Calculated properties

Al<sub>8</sub>SiO<sub>14</sub> (Pmc2<sub>1</sub>, orthorhombic) by r²SCAN+rVV10 → thermal-conductivity-weighted median phonon mean free path at 300 K from r2SCAN BTE calculations 26.2 nm, fractional four-phonon contribution to the inverse lifetime of heat-carrying phonons at 300 K from Boltzmann transport theory at the r2SCAN level 4.3 %
GaNb4S8 (F-43m) by r²SCAN → middle principal plasma frequency normalised by the highest 1, total solar absorptance of a smooth, flat surface 69 %, light transmittance τ<sub>v</sub> of a layer of thickness 10 nm under daylight illumination 44 %, plasmonic quality factor −ε<sub>1</sub>/ε<sub>2</sub> at 633 nm 0.00, R at 633 nm 33 %, variation of reflectance R with polarisation at 633 nm 0 points
LaFeTeO<sub>6</sub> (P-31c, trigonal) by r²SCAN → formation energy from the elements -2.10 eV atom⁻¹
Ba<sub>2</sub>BiNbO<sub>6</sub> (R-3, rhombohedral), (0001) face by r²SCAN → surface energy γ 0.64 J m⁻²
ilmenite-type MgSnO3 (R-3) by r²SCANh → formation energy from the elements -2.31 eV atom⁻¹
Hf<sub>3</sub>GaO (Cmcm, orthorhombic) by r²SCAN → bulk modulus B 165 GPa
Ruddlesden–Popper Ba<sub>3</sub>Sn<sub>2</sub>O<sub>7</sub> by r²SCANh → formation energy from the elements -2.55 eV atom⁻¹
indium phosphide by r²SCANh → static ε<sub>r</sub> 12.0 [observed: static permittivity 12.35 (cubic, constant stress)]
Li5Sr2Al5 (P-6m2) by r²SCAN+rVV10 → shear modulus 27 GPa, Young's modulus 64 GPa
LiRu2Si (Fm-3m) by linear response in r²SCAN → electron-phonon coupling strength 0.771
NaAs (P2<sub>1</sub>2<sub>1</sub>2<sub>1</sub>, orthorhombic) by HSE06 → calculated minimum direct energy gap 1.20 eV
Ag<sub>2</sub>GaTe<sub>3</sub> (Cc, monoclinic) by HSE06 → calculated band-gap energy 0.00 eV